Calculated properties

- ZrAu2 (P6/mmm): r2SCAN optical reflectivity R at 450 nm 56 %, optical reflectivity R at 550 nm 62 %, optical reflectivity R at 633 nm 57 %, optical reflectivity R at 650 nm 57 %
- Y3HfAl8 (R3m): r2SCAN optical reflectivity R at 450 nm 58 %, optical reflectivity R at 550 nm 63 %, optical reflectivity R at 633 nm 61 %, optical reflectivity R at 650 nm 60 %
- LaCoAl11 (C2/m, #12): r2SCAN optical reflectivity R at 450 nm 69 %, optical reflectivity R at 550 nm 71 %, optical reflectivity R at 633 nm 73 %, optical reflectivity R at 650 nm 73 %
- Y2Pd4In3 (Cmce, #64): r2SCAN optical reflectivity R at 450 nm 45 %, optical reflectivity R at 550 nm 52 %, optical reflectivity R at 633 nm 59 %, optical reflectivity R at 650 nm 60 %
- CaIr2Ga5 (Immm, #71): r2SCAN optical reflectivity R at 450 nm 54 %, optical reflectivity R at 550 nm 53 %, optical reflectivity R at 633 nm 52 %, optical reflectivity R at 650 nm 53 %
- TaWAl6 (P4/mmm): r2SCAN optical reflectivity R at 450 nm 54 %, optical reflectivity R at 550 nm 48 %, optical reflectivity R at 633 nm 52 %, optical reflectivity R at 650 nm 51 %
- Y3Sc2In3 (Immm, #71): r2SCAN optical reflectivity R at 450 nm 54 %, optical reflectivity R at 550 nm 55 %, optical reflectivity R at 633 nm 55 %, optical reflectivity R at 650 nm 55 %
- Ca2PdGa10 (I4/mmm, #139): r2SCAN optical reflectivity R at 450 nm 60 %, optical reflectivity R at 550 nm 62 %, optical reflectivity R at 633 nm 60 %, optical reflectivity R at 650 nm 58 %